First-principles data

compound  space group  system  functional  remark  result
ordered Cs$_{0.5}$K$_{1.5}$CuAs  Pm  -  r2SCAN+rVV10  -  ΔH$_{f}$ -0.43 eV/atom
YRuZn2  Pnma  -  DFT (r2SCAN)  -  V/N 18.0 Å³ per atom
C$_{13}$H$_{13}$NO$_{2}$  Cc  -  r2SCAN+rVV10 shifted to the HSE06 gap  -  E$_{onset}$ (direct absorption, α = 1/μm) 4.67 eV; calculated absorption onset relative to the band gap 0.04 eV; E$_{onset}$ (direct absorption, α = 10/μm) 4.71 eV; absorption coefficient at 589 nm from direct transitions 0.00 per μm; η$_{max}$ of an ideal 0.5 μm thick solar cell (direct transitions only) 0.0 %
Gd3CuO6  P-1  -  DFT (r2SCAN)  -  average Bader volume of Gd 14.3 Å3; average Bader volume of Cu 10.8 Å3; average Bader volume of O 13.3 Å3
U$_{3}$K$_{2}$N$_{6}$  C2/m  -  hybrid DFT (HSE06)  -  calculated minimum direct energy gap 2.68 eV
C12H14Br2I4N2Pb  P21/c  -  hybrid DFT (HSE06)  -  calculated bandgap energy 2.84 eV
SnPd$_{3}$Mg$_{3}$  Cmmm  119Sn Mössbauer spectroscopy  DFT (r2SCAN)  -  δ(Sn) relative to CaSnO$_{3}$ or SnO$_{2}$ 1.66 mm/s; nuclear quadrupole splitting of Sn 0.65 mm/s; V$_{zz}$ at the Sn nucleus -7.57 ×10²¹ V/m²; electric field gradient asymmetry η at the tin nucleus 0.51
Zn$_{4}$PtLa  Pmma  -  DFT (r2SCAN)  -  bare Drude plasma energy 3.97 eV; lowest of the three principal unscreened plasma energies 3.30 eV; lowest plasmon energy 12.88 eV; −ε$_{1}$/ε$_{2}$ at 633 nm 0.07; solar absorptance of an opaque sample 39 %; visible transmittance T$_{vis}$ at a film thickness of 10 nm 24 %
NbPa$_{3}$Tl$_{4}$O$_{12}$  Im$\bar{3}$m  -  r2SCAN shifted to the HSE06 gap  -  E$_{onset}$ (direct absorption, α = 10/μm) 4.18 eV; absorption coefficient at 589 nm from direct transitions 0.00 per μm; η$_{max}$ of an ideal 0.5 μm thick solar cell (direct transitions only) 0.2 %
Al$_{8}$Ga$_{2}$Pd  C2/m  -  DFT (r2SCAN)  -  400–700 nm absorption cross section per volume of a sphere in water in the small-particle limit 5.0 μm²/μm³; 700–1350 nm absorption cross section per volume of a sphere in water in the small-particle limit 1.3 μm²/μm³
Sc$_{2}$Sr$_{2}$Ge$_{2}$O  I4/mmm  -  DFT (r2SCAN)  -  per-atom electron population of the occupied Sc(3d) states 1.6; occupied Sc 3d band center relative to the Fermi level -2.89 eV; per-atom electron population of the occupied Ge(4s) states 1.6; occupied Ge 4s band center relative to the Fermi level -8.19 eV; per-atom electron population of the occupied Ge(4p) states 3.9; occupied Ge 4p band center relative to the Fermi level -1.81 eV
IrNiNb$_{2}$  P4/mmm  193Ir Mössbauer spectroscopy  DFT (r2SCAN)  -  Ir isomer shift δ (vs. Ir metal) 1.61 mm/s
BaRhGa6  P4/mmm  -  DFT (r2SCAN)  -  per-atom electron population of the occupied Ga(4p) states 2.1; occupied Ga 4p band center relative to the Fermi level -3.27 eV
CaCuIrO5  P1  -  DFT (r2SCAN)  -  saturation magnetization 0.12 T; spin polarization P at the Fermi energy -49 %
GaLi$_{3}$GeO$_{5}$  Pna2$_{1}$  -  DFT (r2SCAN)  -  electron effective mass m* 0.49 mₑ
Zr$_{3}$BiF$_{15}$  P$\bar{1}$  -  r2SCAN shifted to the HSE06 gap  -  E$_{onset}$ (direct absorption, α = 1/μm) 7.02 eV; calculated absorption onset relative to the band gap 0.06 eV; E$_{onset}$ (direct absorption, α = 10/μm) 7.44 eV; absorption coefficient at 589 nm from direct transitions 0.00 per μm; η$_{max}$ of an ideal 0.5 μm thick solar cell (direct transitions only) 0.0 %
BiP$_{3}$O$_{9}$ (bismuth metaphosphate)  C222$_{1}$  -  DFT (r2SCAN)  -  per-atom electron population of the occupied Bi(6s) states 1.9; normalized first moment of the occupied Bi 6s projected density of states about the VBM -7.18 eV; per-atom electron population of the occupied Bi(6p) states 1.1; normalized first moment of the occupied Bi 6p projected density of states about the VBM -4.80 eV; per-atom electron population of the occupied P(3p) states 1.1; normalized first moment of the occupied P 3p projected density of states about the VBM -5.73 eV
C$_{10}$H$_{12}$Cl$_{4}$MnN$_{2}$  P$\bar{1}$  -  hybrid DFT (HSE06)  -  calculated bandgap energy 3.61 eV
Ga$_{4}$PdRh$_{5}$  P4/mmm  -  DFT (r2SCAN)  -  mean Bader charge on rhodium atoms -0.54 e; mean Bader charge on palladium atoms -0.10 e; mean Bader charge on gallium atoms 0.70 e
AlCa$_{8}$  I4/mmm  -  DFT (r2SCAN)  -  CIE L* 87; color coordinate a* -4; color parameter b* 13; C*$_{ab}$ 14
MoInO$_{4}$F  C2/m  -  DFT (r2SCAN)  -  r2SCAN band gap without spin-orbit coupling 4.39 eV
Ga$_{2}$AuBa  R$\bar{3}$m  -  DFT (r2SCAN)  -  Au–Ga nearest-neighbor distance 2.65 angstrom; Ba–Ga nearest-neighbor distance 3.43 angstrom
Cu$_{2}$Ca$_{3}$Ge$_{3}$  Cmcm  -  DFT (r2SCAN)  -  ρλ along the worst axis 39.9 ×10⁻¹⁶ Ω m²
TaCsTeO$_{6}$  P312  -  r2SCAN shifted to the HSE06 gap  -  n(E ⊥ c) at 589 nm 1.85; n (E ∥ c, λ = 589 nm) 1.74
Ti$_{6}$O$_{11}$(OH)$_{2}$ (hydrogen hexatitanate)  C2/m  -  DFT (r2SCAN)  -  elastic constant C$_{46}$ 2.0 GPa
NiAg$_{7}$F$_{12}$  R$\bar{3}$  -  r2SCAN+U  -  density of states at the Fermi level 0.29 per eV per atom
ReK$_{2}$Br$_{5}$Cl  I4mm  -  r2SCAN+rVV10  -  ΔH$_{f}$ -1.25 eV/atom
Al$_{4}$GaAg$_{8}$  Amm2  -  DFT (r2SCAN)  metallic, and in good metals electrons carry most of the heat  Pugh's ductility index (B/G) 2.87; longitudinal sound velocity 4.35 km s⁻¹; v$_{t}$ 2.12 km s⁻¹; Debye velocity 2.38 km s⁻¹; θ$_{D}$ 278 K; minimum lattice thermal conductivity 0.73 W m⁻¹ K⁻¹
CaTi$_{4}$As$_{6}$O$_{24}$  R$\bar{3}$  -  DFT (r2SCAN)  -  valence-band separation E$_{v1}$ − E$_{v2}$ 0.00 eV
Ni$_{8}$Sc$_{3}$Sb  R3m  -  DFT (r2SCAN)  -  mean Bader charge on scandium atoms 1.53 e; mean Bader charge on nickel atoms -0.54 e; mean Bader charge on antimony atoms -0.23 e
ordered Mg$_{0.5}$Cd$_{0.5}$I$_{2}$  R$\bar{3}$m  -  r2SCAN+rVV10  -  density-of-states mass of conduction electrons 2.0 mₑ; effective density of states in the conduction band at 300 K 7e+19 cm^-3; energy separation between the two lowest conduction bands 1.17 eV; hole effective mass m$_{h}$* 2.1 mₑ; hole density-of-states effective mass 6.7 mₑ; effective density of states in the valence band at 300 K 4.3e+20 cm^-3
Fe$_{3}$MnTa$_{2}$  P6$_{3}$/mmc  -  DFT (r2SCAN)  -  N_5d(E$_{F}$) of Ta in states/(eV·Ta atom) 0.76; N_3d(E$_{F}$) of Mn in states/(eV·Mn atom) 0.77; N_3d(E$_{F}$) of Fe in states/(eV·Fe atom) 0.57